Simulation summary

We ran optB88-vdW//rev-vdW-DF2 on SiH3Cl adsorbed on Si-terminated IrSi(011) (axes b < a < c) (remark: the same calculation in rev-vdW-DF2 missed its lab check on binding energies; some starts fell apart, so it may be short-lived) and found that its adsorption free energy in the harmonic approximation at 200 °C and 10 Pa is 0.65 eV, its adsorption free energy in the harmonic approximation at 300 °C and 10 Pa is 0.86 eV and its adsorption free energy in the harmonic approximation at 400 °C and 10 Pa is 1.07 eV.
We ran harmonic transition-state theory on RPBE//rev-vdW-DF2 on the elementary step TiBr4* + H* → TiBr3* + HBr* on N/Ti-terminated TiN(100) (remark: freeing the products takes more than this barrier; only an estimate, as no saddle converged; a reactant or product has no intact minimum) and found that its log₁₀(k1/s⁻¹), forward step, per site with θ = 1 for each adsorbed reactant, T = 200 °C is -5.8, its log₁₀(k1/s⁻¹), forward step, per site with θ = 1 for each adsorbed reactant, T = 300 °C is -2.4 and its log₁₀(k1/s⁻¹), forward step, per site with θ = 1 for each adsorbed reactant, T = 400 °C is 0.1.
We ran DD-PBE0 on r2SCAN geometries on an Ru atom dissolved interstitially in amorphous SiBCN with 8% H content (EF − E_VBM = Eg/2) (remark: not checked against measurements; the glass is a bond-switching model; the guest binds to a flaw of the glass in some cells) and found that its most stable charge state is 0.00 e.
When the isolated neutral B–Si diatomic system (lowest-energy spin-unrestricted solution found) is calculated with scalar-relativistic Hartree-Fock (remark: unlike r2SCAN's), the Nα − Nβ at R = 1.4 Å is 3.
We ran LAK with a full core hole on r2SCAN geometries on an O atom (of a hydroxyl; neighbours Zn at 2.01 Å (which has 4 O), In at 2.17 Å (5 O), Zn at 2.32 Å (5 O); H at 0.990 Å; 0.99 Å from the defect) at interstitial H (charge +1; as a hydroxyl; nearest metals Zn at 2.4 Å, Zn at 2.4 Å, In at 2.5 Å, Zn at 2.8 Å and In at 2.9 Å) in amorphous indium gallium zinc oxide with an atomic ratio of In:Ga:Zn = 5:1:6 (broadening width 1 eV, energies corrected to reproduce the experimental peak in ZnO) (remark: such values missed their lab check; a learned potential made the glass) and found that its E_onset (O K-edge, σ = 0.25 Mb) is 533.20 eV, its O K-edge XAS intensity-weighted average energy (IWAE, 528–548 eV) is 539.40 eV, its energy of the 1st of 3 peaks in the oxygen K-edge X-ray absorption spectrum is 537.4 eV, its position of the 2nd of 3 oxygen K-edge absorption peaks is 539.6 eV and its position of the 3rd of 3 oxygen K-edge X-ray absorption peaks is 545.2 eV.
We ran optB88-vdW//rev-vdW-DF2 on Ta(CH3)3(NH3)Cl2* → Ta(CH3)2(NH3)Cl2* + CH3* on the N-terminated ε-TaN(10-11) surface (remark: the same calculation in rev-vdW-DF2 missed its lab check; the barrier may be far too high, as the path may not begin at the reactant's lowest pose) and found that its activation barrier relative to the adsorbed reactant is 0.65 eV.
We ran PBE0-D3(BJ)/SMD//B3LYP-D4 on the wet-chemical oxidation by aqueous H2O2 of the Si-Si bond of SiH(OH)-Si on a Si(100)-like edge of a 10-atom Si cage cluster passivated with H (multistep oxidation in 1 M etchant with 3 extra explicit solvent waters) (remark: this method missed its lab check) and found that its G(reactant complex) − G(separated reactants) at 25 °C is 18.1 kJ mol⁻¹, its ΔG(INT1, adduct) at 25 °C relative to separated reactants is 70.8 kJ mol⁻¹, its ΔG‡(TS2, H transfer) measured from the separated reactants at 25 °C is 75.8 kJ mol⁻¹, its ΔG(separated reactants → adduct Int2) at 25 °C is 68.6 kJ mol⁻¹, its Gibbs energy of the third transition state relative to the separated reactants (Si-O forms, Si-Si breaks, O-O breaks and 3 H transfers, 25 °C) is 74.3 kJ/mol and its relative free energy of the product complex (PC) at 25 °C, with the sum of the isolated reactants set to zero is -465.0 kJ mol⁻¹.
When the loss of one I atom from adsorbed Al(CH2CHCH2)I to the Al/Ir-terminated IrAl(110) surface, leaving Al(CH2CHCH2)* and I* is calculated with rev-vdW-DF2 (remark: DFT didn't follow the whole path), the dTS(Al-I), breaking bond is 2.87 Å, the imaginary frequency of the transition state (magnitude, rigid slab) is 18 1/cm, the total net Bader charge of the adsorbed species in the TS geometry is 0.83 e and the ΔZPE‡ (forward) is -0.01 eV.
When a Te-for-O substitution in m-zirconia (O site with Zr coordination number 3 and average bond distance 2.09 Å, supercell moment 1 μB for charge +1, 0 μB for charge 0) is calculated with hybrid DFT (HSE06) (remark: it has rearranged away from the named sites; one charge is never the lowest (negative U); such values missed their lab check), the energy released on relaxing charge state +1 from the equilibrium geometry of charge state 0 to its own is 0.96 eV, the Huang–Rhys factor S for relaxation in charge state +1 from the geometry of charge state 0 is 34, the effective vibrational energy ħΩ of the charge +1 state along the +1/0 configuration coordinate is 23 meV, the energy released on relaxing charge state 0 from the equilibrium geometry of charge state +1 to its own is 1.11 eV, the Huang–Rhys factor S for relaxation in charge state 0 from the geometry of charge state +1 is 38 and the effective vibrational energy ħΩ of the charge 0 state along the +1/0 configuration coordinate is 24 meV.
When a B interstitial in 4H-silicon carbide (global-minimum configuration found for each charge state) is calculated with DD-r2SCAN (remark: not checked against measurements), the E(+2/+1) - E_VBM is 1.62 eV, the pressure coefficient of the (+2/+1) transition level relative to the valence band maximum is -1 meV/GPa and the ∂(E_CBM − ε(+2/+1))/∂P is 4 meV/GPa.
We ran PBEsol ΔSCF on r2SCAN+rVV10 geometries on an S atom (in CH3O2S; bonded to 2 O and C, and to Ru of the surface) of reacted MeSO3H (split into CH3O2S (on Ru) and OH (on Ru)) on bare Ru(0001) slab (surface concentration Γ = 0.99 nm⁻²) (remark: not checked against measurements; other products may be lower) and found that its core-level S 2p3/2 binding-energy shift (relative to S bonded to 3 O and C in gaseous MeSO3H, after adding the adsorbate-free surface's work function) is -3.27 eV.
We ran DFT (r2SCAN) on an H atom (neighbours Zn at 1.80 Å (which has 4 O); nearest O at 2.31 and 2.42 Å) with the most spin in its sphere at interstitial H (charge 0; as H on metal; nearest metals Zn at 1.8 Å, Ga at 2.5 Å, Ga at 2.6 Å, Ga at 2.8 Å and Zn at 2.9 Å) in am-InGaZnO4 (remark: a learned potential made the glass; the structure isn't a minimum in HSE06; this form is never the stable one in HSE06) and found that its s-projected atomic spin population (PAW sphere) is 0.278 electrons.
We ran DFT (PBEsol) on a single Mo adatom on one layer of pseudomorphic Nb on W(110) (remark: the same calculation in r2SCAN+rVV10 missed its lab check on metal adatoms; the added element's arrangement is assumed) and found that its adsorption energy relative to the free atom (negative = bound) is -5.015 eV.
When the reaction Co(Me-amd)* → Co(CH3NC(CH3)NCH2)* + H* on Co(0001) (Me-amd: N,N'-dimethylacetamidinate) is calculated with r2SCAN+rVV10//rev-vdW-DF2 (remark: the same calculation in rev-vdW-DF2 missed its lab check), the activation barrier relative to the adsorbed reactant is 0.57 eV.
We ran rev-vdW-DF2 on solid Ga2(C6H12NO)2(Me)4 (C6H12NO has SMILES CC([O-])=NC(C)(C)C) (molecular crystal, space group P-1, hypothetical packing copied from the Al analogue) and found that its closest approach of gallium and carbon atoms in different molecules is 4.03 Å.
We ran CCSD(T)//ωB97X-D3(BJ) on the gas-phase dissociative ionization e⁻ + GeMeF2 → GeMeF + F⁺ + 2 e⁻ (remark: not checked against measurements) and found that its thermodynamic threshold (T = 0 K) is 21.19 eV.
When layered hexagonal GaN co-doped with 4.17 cat% Mg and 4.17 cat% Hf, held flat (no applied stress, one SQS realization with cell contents Ga44Mg2Hf2N48) is calculated with r2SCAN+rVV10, the mean Ga charge state from Bader partitioning, positive for electron loss is 1.70 e, the mean Mg charge state from Bader partitioning, positive for electron loss is 1.71 e, the mean Hf charge state from Bader partitioning, positive for electron loss is 2.38 e and the mean N charge state from Bader partitioning, positive for electron loss is -1.73 e.
We ran hybrid DFT (HSE06) on a F-for-O substitution neighboring a N-for-O substitution in bixbyite indium oxide (charge +1, spin 1/2, about C1 symmetry, nucleus: In with 5 O at 2.17 to 2.21 Å and 1 N at 2.21 Å, 2.21 Å from the atom with the most spin) (remark: the isotropic part lacks core polarization) and found that its smallest-magnitude principal value of the ¹¹⁵In hyperfine tensor is -150 MHz, its intermediate-magnitude principal value of the ¹¹⁵In hyperfine tensor is -155 MHz and its largest-magnitude principal value of the ¹¹⁵In hyperfine tensor is -159 MHz.
We ran LAK on r2SCAN geometries on an O vacancy (charge +1; the missing O was bonded to 2 In and 1 Ga; nearest metals In at 1.8 Å, In at 2.1 Å, Ga at 2.3 Å, In at 3.0 Å and Ga at 3.4 Å) in amorphous indium gallium zinc oxide with an atomic ratio of In:Ga:Zn = 3:2:1 (remark: not checked against measurements; a learned potential made the glass; it may ionize in a larger cell; this form is never the stable one in HSE06) and found that its root-mean-square width of the entire electron spin resonance spectrum arising from indium, gallium and hydrogen hyperfine interactions is 473.2 mT, its rms EPR linewidth ΔB_rms (whole pattern, In, Ga and H hyperfine structure, top-contributing nucleus left out) is 22.4 mT and its spin participation ratio (as a fraction of a cell of about 170 atoms) is 0.034.
We ran PBE0-D3(BJ)/SMD//B3LYP-D4 on bond-breaking attack by aqueous HF2⁻, with NH4⁺ present, on the Si–O bond of the low-k SiOCH model cluster Si(OSiH3)2(CH3)–OSiH3 (1 M pre-complexed etchant, +3 explicit H2O, associative route) (remark: this method missed its lab check) and found that its G(reactant complex) − G(separated reactants) at 25 °C is 31.3 kJ mol⁻¹, its ΔGIM relative to the sum of the isolated reactants (adduct intermediate, T = 25 °C) is 65.8 kJ mol⁻¹ and its relative free energy of the product complex (PC) at 25 °C, with the sum of the isolated reactants set to zero is 36.0 kJ mol⁻¹.
When an O vacancy with added S near the interface of amorphous HfO2 on amorphous In3GaZn2O8 (0.5 Å into the amorphous In3GaZn2O8 from interface 1) is calculated with hybrid DFT (HSE06) (remark: one site in one model; this method missed its lab check), the (+2/0) charge transition level above the a-In3GaZn2O8 VBM is 1.20 eV.
When MoH2Cp2 adsorbed on Mo(110) precovered with 4.6 H per nm² (supercell area of 1.75 nm²) is calculated with r2SCAN+rVV10//rev-vdW-DF2 (remark: the same calculation in rev-vdW-DF2 missed its lab check on clean surfaces), the adsorbate binding energy (negative = attractive) is -4.93 eV.
We ran transition-state theory on HSE06-D3(BJ)//r2SCAN+rVV10 with a ωB97M-V cluster correction on the etch step (*Si)2(*SiCl)CCl + HCl(g) → (*Si)(*SiCl)CHCl + *SiCl (HCl breaking the C-Si back bond; C in place of the reacting Si atom) on (100) silicon with a 2×1 dimer reconstruction and every dimer atom singly Cl-terminated (cell area 1.18 nm²) (remark: r2SCAN+rVV10 missed its lab check on barriers; a higher saddle may lie on the way) and found that its log₁₀ of the barrier-crossing rate (s⁻¹ per free site) from the gas phase at 25 °C and 1 Torr is -30.8, its log₁₀ of the barrier-crossing rate (s⁻¹ per free site) from the gas phase at 250 °C and 1 Torr is -16.4, its log₁₀ of the barrier-crossing rate (s⁻¹ per free site) from the gas phase at 600 °C and 1 Torr is -8.6, its common logarithm of the rate coefficient in s⁻¹ for crossing the barrier from the adsorbed state at 25 °C is -24.6 and its common logarithm of the rate coefficient in s⁻¹ for crossing the barrier from the adsorbed state at 250 °C is -9.4.
When a C atom (in C10H24MoN3; bonded to 3 H and C; 3.7 Å above the adsorbate-free surface's top heavy atom; one of 3 alike) of the adsorbed product of the step O-H* + Mo(NtBu)2(NMe2)2 → O-Mo(NtBu)2(NMe2)* + HNMe2 on hydroxyl-covered monoclinic HfO2(-111) with OH densities of 2.3 nm⁻² (terminal) and 2.3 nm⁻² (bridging) (surface concentration Γ = 0.76 nm⁻²) is calculated with r2SCAN ΔSCF on r2SCAN+rVV10 geometries (remark: its lab check passed, but had no case like this; the product may have lower forms), the C 1s XPS peak position on a binding-energy scale zeroed at the adsorbate-free surface's vacuum level and calibrated with one measured line is 290.15 eV.